Computed values

Calculations on Ga2CuPt6 in #136 with r2SCAN yield a 5d-projected electron count per Pt site in the occupied bands of 9.0, a band center ε_5d − EF of occupied Pt states of -3.37 eV, a 3d-projected electron count per Cu site in the occupied bands of 9.7, a band center ε_3d − EF of occupied Cu states of -2.58 eV, a 4s-projected electron count per Ga site in the occupied bands of 1.2 and a band center ε_4s − EF of occupied Ga states of -7.86 eV.
With r2SCAN+rVV10, we obtain for Sb2Se in P-3m1 a 5s-projected electron count per Sb site in the occupied bands of 1.8, a band center ε_5s − EF of occupied Sb states of -9.23 eV, a 5p-projected electron count per Sb site in the occupied bands of 2.9, a band center ε_5p − EF of occupied Sb states of -3.64 eV, a 4p-projected electron count per Se site in the occupied bands of 4.4 and a band center ε_4p − EF of occupied Se states of -3.62 eV.
Calculations on Pd2SmGe2 in #139 with r2SCAN yield a 5d-projected electron count per Sm site in the occupied bands of 2.1, a band center ε_5d − EF of occupied Sm states of -2.40 eV, a 4d-projected electron count per Pd site in the occupied bands of 9.3, a band center ε_4d − EF of occupied Pd states of -3.50 eV, a 4s-projected electron count per Ge site in the occupied bands of 1.3 and a band center ε_4s − EF of occupied Ge states of -9.23 eV.
Calculations on Cr4WNb in #216 with r2SCAN yield a 4d-projected electron count per Nb site in the occupied bands of 4.2, a band center ε_4d − EF of occupied Nb states of -2.59 eV, a 5d-projected electron count per W site in the occupied bands of 4.8, a band center ε_5d − EF of occupied W states of -2.66 eV, a 3d-projected electron count per Cr site in the occupied bands of 5.2 and a band center ε_3d − EF of occupied Cr states of -2.26 eV.
With r2SCAN, we obtain for Sn4CuPt3La2 in #115 a 5d-projected electron count per La site in the occupied bands of 2.1, a band center ε_5d − EF of occupied La states of -2.35 eV, a 4f-projected electron count per La site in the occupied bands of 0.2, a band center ε_4f − EF of occupied La states of -1.74 eV, a 5d-projected electron count per Pt site in the occupied bands of 9.0 and a band center ε_5d − EF of occupied Pt states of -3.62 eV.
With r2SCAN, we obtain for Ga6InY12 in #204 a 4d-projected electron count per Y site in the occupied bands of 1.9, a band center ε_4d − EF of occupied Y states of -1.33 eV, a 5s-projected electron count per In site in the occupied bands of 1.2, a band center ε_5s − EF of occupied In states of -5.69 eV, a 5p-projected electron count per In site in the occupied bands of 2.9 and a band center ε_5p − EF of occupied In states of -1.63 eV.
Calculations on InMgYSr in #99 with r2SCAN yield a 4d-projected electron count per Y site in the occupied bands of 2.3, a band center ε_4d − EF of occupied Y states of -1.38 eV, a 5s-projected electron count per In site in the occupied bands of 1.4, a band center ε_5s − EF of occupied In states of -5.41 eV, a 5p-projected electron count per In site in the occupied bands of 2.8 and a band center ε_5p − EF of occupied In states of -1.52 eV.
Calculations on In2TaTi5 in #139 with r2SCAN yield a 5p-projected electron count per In site in the occupied bands of 2.6 and a band center ε_5p − EF of occupied In states of -2.56 eV.